Computed values

ZnInGaO4 (space group R3m), Fe on Ga's site, ordered model, neutral, 5 unpaired electrons, 1e20 defects/cm³ | HSE06 (partly with r2SCAN force constants) + T-matrix and Boltzmann transport (remark: the same calculation in r2SCAN missed its lab check; leaves out scattering by the defect's spin or reorientation; the real, disordered material conducts heat much less well) | average inverse relaxation time for phonon-defect scattering at 0.5 THz (force-constant change ΔK only): 0.00061 ns⁻¹ | average inverse relaxation time for phonon-defect scattering at 1 THz (force-constant change ΔK only): 0.0089 ns⁻¹ | average inverse relaxation time for phonon-defect scattering at 1.5 THz (force-constant change ΔK only): 0.041 ns⁻¹ | average inverse relaxation time for phonon-defect scattering at 2 THz (force-constant change ΔK only): 0.14 ns⁻¹ | average inverse relaxation time for phonon-defect scattering at 3 THz (force-constant change ΔK only): 2.0 ns⁻¹ | average inverse relaxation time for phonon-defect scattering at 4 THz (force-constant change ΔK only): 3.0 ns⁻¹
α-cristobalite SiO2(101) with 4.9 single silanols per nm², surface O atom (bonded to H and Si, and to Hf of the adsorbate; level with the adsorbate-free surface's top heavy atom) beside the adsorbed product of the step O-Hf(NEtMe)3* + MeOH → O-Hf(NEtMe)2(OMe)* + HNEtMe (earlier: Hf(NEtMe)4 binds at O-H and loses NEtMe as HNEtMe), coverage 0.61 per nm² | r2SCAN+rVV10 (remark: the product may have lower forms) | O–H bond length: 0.97 Å | O–Si bond length: 1.65 Å | interatomic distance of the O-Hf bond (substrate to adsorbate): 2.56 Å